Simulation summary

Compound; Space group; Method; Remark; net magnetization [μ_B/atom]
ZrNb₂B₆; P6/mmm, No. 191; PBE; -; 0.00
KZn4SbAs2; R-3m; PBE; -; 0.00
POI3; C2/m; rev-vdW-DF2; -; 0.00
Na₃OCl; R3̄, No. 148; r2SCAN; -; 0.00
Ba₂CaCuCr₂F₁₄; C2/c, No. 15; r²SCAN+U; the magnetic order is undecided; 0.25
CsPtSb; P6̄m2, No. 187; r2SCAN; -; 0.00
patronite VS4; C2/c; r2SCAN; -; 0.00
Rb₃Ag₃As₂; R3̄m, No. 166; r2SCAN; -; 0.00
Mg₃Pd; Cmcm, No. 63; PBE; -; 0.00
LiCrS₂; P3̄m1, No. 164; PBE; -; 0.00
NbWNi₂B₂; Pmc2₁, No. 26; PBE; -; 0.00
Ba₂Mn₂As₂O; P4̄m2, No. 115; r2SCAN; -; 0.00
Na₃Fe₂PdO₆; C2/m, No. 12; r²SCAN+U; -; 0.00
CdTiTeO₆; P2₁, No. 4; r2SCAN; -; 0.00
U₃Cu₄P₄N₂; I4/mmm, No. 139; r2SCAN; the magnetic order is undecided; 0.36
K₃Li₂AuTe₃; P6₃/mmc, No. 194; PBE; -; 0.00